Simulation summary

## WBe₁₂ intermetallic (I4/mmm, #139)
r2SCAN meta-GGA results
calculated band gap: 0.0 eV

## NaHoAl4C4 (P-3m1)
r2SCAN meta-GGA results
remark: 4f levels left out
calculated band gap: 0.5 eV

## MgAl2Se4 (R-3m)
r²SCAN+rVV10 results
calculated band gap: 1.7 eV

## lithium aluminum telluride Li₃AlTe₃ (P1, #1)
r²SCAN+rVV10 results
calculated band gap: 2.3 eV